Crystal & Space group & Case & Theory & Remark & Result \\
\hline
KAg2SbSe4(100) & #121 & 14.0 Å thick film & DFT-HSE06 & doubtful: the cells may differ in a second way, such as a distortion that only some of them made, so their differences needn't come from the stated change & calculated bandgap energy 1.47 eV \\
Si6CGe5 & #1 & neutral missing germanium atom (site 3 of 3), 36 atoms/cell & LC-ωPBE+SOC & - & calculated largest gap near EF 2.983 eV; calculated energy gap between occupied and unoccupied states 2.983 eV \\
ZnCdMnNbO6 & #1 & - & r2SCANh & - & V/N 11.2 Å³/atom \\
BaCa3Al8 & #8 & tin on the aluminum site (site 2 of 4), substituted fraction x = 1/24 & PET-OMat-S (machine-learned potential) & - & ΔE_sub -0.29 eV \\
L21 MnCo2Sn & - & iron on the cobalt site, substituted fraction x = 1/16 & optPBE-vdW & doubtful: the average over energy may be far from the value at the Fermi level itself, and can even change the other way & spin polarisation near the Fermi level 50.13 % \\
IrCuAl2 & Cmme & (110) surface, 4.3 Å film & SevenNet-l3i5 (machine-learned potential) & - & γ_surf 1.37 J/m^2 \\
Ti4Ir4Si3Ge & #6 & - & DFT-HSE06 & doubtful: the cells may differ in a second way, such as a distortion that only some of them made, so their differences needn't come from the stated change & E_form -1.08 eV per atom \\
AgAl & #123 & - & DFT-r2SCAN & - & lattice constant a 2.843 angstrom; lattice parameter c 16.44 angstrom; crystal density 6.743 g/cm³; ⟨dNN⟩ 2.830 angstrom; shortest nearest-neighbor distance 2.818 angstrom \\
InGaAl3Sb5 & #8 & tin on the antimony site (next to 3 Al and 1 In), doped with 10% tin & rSCAN & - & calculated largest gap near EF 0.767 eV; calculated energy gap between occupied and unoccupied states 0.000 eV \\
SrCa2Ga9 & #166 & - & WC & doubtful: it includes the strain energy of another functional's geometry & E_form -0.38 eV per atom \\
Ta4CS5 & C2/m & - & DFT-r2SCAN & - & E_form -1.11 eV per atom \\
InAl3Ga2PAs5 & #8 & - & PBE0@PBE & - & calculated bandgap energy 2.43 eV \\
Hf3Mn2Pd(101) & #123 & 9.0 Å thick film & AM05 & doubtful: it includes the strain energy of another functional's geometry & γ_surf 2.61 J/m^2 \\
Y6MnAs2(10-10) & #189 & 20.2 Å thick film & DFT-HSE06 & - & DOS within ~0.2 eV of EF 0.372 states/eV per atom; spin polarisation near the Fermi level 5.75 %; maximum atom-resolved spin moment 4.158 μ_B \\
Na3InP2 & P21/c & Ge substituting for In (site 1 of 2), 1 in 8 & DFT (LDA) & doubtful: it includes the strain energy of another functional's geometry & ΔE_sub 0.75 eV \\
BiSb3Se4Te2 & Cm & sheet, 2 layers & r2SCAN+D3(BJ)-ATM & doubtful & electron affinity (EA) 4.63 eV \\
RbKSe5 & #8 & - & PET-OMat-S (machine-learned potential) & - & compression modulus 13 GPa \\
TlSe-type InGaSe2 & I4/mcm & Hg substituting for Ga, 1 in 8 & DFT-HSE06 & - & DOS within ~0.4 eV of EF 0.190 states/eV per atom \\
Ca2Pd3 & Cmce & - & MS-PBEl & doubtful: it includes the strain energy of another functional's geometry & E_form -0.63 eV per atom \\
Sc2Cu3AgAl6 & #187 & - & OFR2 & doubtful: it includes the strain energy of another functional's geometry & E_form -0.31 eV per atom \\
Cd4ZnS3Se2(010) & #8 & 6.2 Å thick film & DFT-PBEsol & - & ionization energy 5.77 eV \\
AgCuAl3 & P-3m1 & - & EAM (force field) & - & V/N 17.5 Å³/atom \\
CdHgZn2Se4 & P1 & neutral Cd-on-Hg antisite, 32-atom cell & rMS-RPBEl & - & calculated largest gap near EF 0.642 eV; calculated energy gap between occupied and unoccupied states 0.642 eV \\
trititanium aluminide & #194 & indium on the titanium site, substituted fraction x = 1/18 & DFT-r2SCAN & - & lattice constant a 5.787 angstrom; lattice parameter c 4.648 angstrom; average of the 12 shortest interatomic distances from the doping site 2.911 angstrom; change in average atomic volume 1.203 % \\